DFT results

According to r2SCAN's bands fitted to HSE06's (with spin-orbit coupling), CIPS (CuInP₂S₆) (Cc, No. 9) has an E_CBM − E_VBM of the bands used (HSE06+SOC) of 2.67 eV.
At the r2SCAN+U level, tetragonal YCrO₄ (I4₁/amd, No. 141) shows a −ΔE_rxn with H2O(s) of 0.07 eV per molecule.
According to r2SCAN, Sc3SnN (Pm-3m) has a ρ(300 K) for 8 nm × 8 nm wire from r2SCAN of 54.1 μΩ·cm.
According to r2SCAN, at 300 K with vibrations, hexagonal ScNbGaC (P-6m2, No. 187) has an equilibrium volume at 300 K (r2SCAN + phonons) of 15.58 Å³/atom.
At the r2SCAN+D4 level, monoclinic YSbS₃ (P2₁/m, No. 11) shows a theoretical density of 4.43 g cm⁻³.
At the r2SCAN level, orthorhombic Ti₂ZnGe₃ (Amm2, No. 38) shows a r2SCAN superconducting coherence length in the clean limit of 1060 nm, a defect-free London length λL with the r2SCAN functional of 58 nm, a λep⟨(ħω)²⟩ with the r²SCAN functional of 198 meV² and an electron-phonon-coupling-weighted log-average phonon energy of 18.5 meV.
According to r2SCAN's bands fitted to HSE06's (with spin-orbit coupling), tetragonal CuZn₂AlTe₄ (I-42m, No. 121) has an E_CBM − E_VBM of the bands used (HSE06+SOC) of 1.97 eV.
At the r2SCAN level, tetragonal ordered Fe₅Ga₀.₅Al₂.₅ (I422, No. 97) shows a calculated band-gap energy of 0.00 eV.